Simulation summary

Formula & System & Method & Remark & Result \\
\hline
otherwise clean Ge(001)-2×1 & reaction GeCl3* → GeCl2* + Cl* (decomposition of an adsorbed fragment; the group's Cl moves to a surface Ge atom that is two bonds from its site, and its Ge atom bonds to a surface Ge atom that is two bonds from its site) at the two atoms of one dimer (Ge-GeCl3 and Ge-Cl), 2.56 nm² cell & r2SCAN+rVV10 & a state with two lone dangling bonds may have a lower, spin-polarized form; other bonds change too & ΔZPE of reaction 0.01 eV \\
H-terminated Si(100)-(2×1) (one H per dimer atom) & etch step (*Si)2(*SiH)SiH + H2O2(g) → (*Si)(*SiH)SiH(OH) + *Si(OH) (H2O2 breaking the Si-Si back bond; doped with As; As in place of a subsurface Si, two bonds from the site), 1.18 nm² cell & r2SCAN+rVV10 & a state is metallic, and so sensitive to the k-mesh; for very heavy doping, and the dopant's effect is uncertain by about 0.1 eV; other bonds change too & zero-point term in the energy of reaction, referenced to the separated reactants 0.04 eV \\